{"formula": "hafnon (hafnium orthosilicate)", "case": "3 GPa", "xc": "PBEsol", "relative change in volume ΔV/V0 [%]": -1.262}
{"formula": "zinc-blende aluminium phosphide", "case": "1 GPa", "experiment": "AlP (zincblende, F-43m) at ambient pressure: smallest direct gap = 3.63 eV (at zone centre, extrapolated to 0 K)", "xc": "r2SCAN", "calculated direct band gap [eV]": 3.860}
{"formula": "orthorhombic Ru3OsAl8", "sg": "Immm, No. 71", "xc": "PBEsol", "density of states within about 0.4 eV of the Fermi energy [states/eV per atom]": 0.146, "shear modulus (VRH average) [GPa]": 134.7, "Hill Young's modulus EH [GPa]": 325.2, "highest zone-center phonon frequency of the computed cell [cm⁻¹]": 453.8, "mixing energy relative to OsAl2 and RuAl2 in the I4/mmm structure [meV atom⁻¹]": -0.410, "isotropic Poisson ratio (VRH)": 0.207}
{"formula": "NaBiS2", "sg": "R-3m", "xc": "PBE", "volume [A^3/atom]": 24.4}